compound; space group; functional; cell volume per atom [Å³ per atom]
La₂Ag₃In; Cm, no. 8; r²SCAN+D3(BJ); 25